First-principles data

Compound	Symmetry	Case	Functional	Remark	Fermi contact hyperfine constant of ⁷⁵As [MHz]	⁷⁵As anisotropic HFCC (A∥ − A_iso)/2 [MHz]
zinc-blende GaAs	F-43m	complex of O substituting for As and Si substituting for As (O_As–Si_As), charge -1, spin 1/2, about C1 symmetry, nucleus: As with 4 Ga at 2.44 to 2.46 Å, 2.46 Å from the atom with the most spin	DD-PBE0 on HSE06 geometries	this charge is never the stable one; the isotropic part lacks core polarization	82.5	14.6
argutite (GeO2)	-	complex of As substituting for Ge and As substituting for Ge (As_Ge–As_Ge), charge +1, spin 1/2, about C2v symmetry, nucleus: As with 6 O at 1.81 to 1.87 Å, part of the defect, 2.95 Å from the atom with the most spin	PBEsol on HSE06 geometries	this charge is never the stable one; the isotropic part lacks core polarization; in a test radical the isotropic part was over 25% off the all-electron value	551	0.49
wurtzite GaN	P63mc	As on N's site next to Fe on Ga's site, charge 0, spin 5/2, about C3v symmetry, nucleus: As with 3 Ga at 2.27 Å and 1 Fe at 2.30 Å, part of the defect, 2.3 Å from the atom with the most spin	hybrid DFT (HSE06)	the isotropic part lacks core polarization; in a test radical the isotropic part was over 25% off the all-electron value	72.0	10.6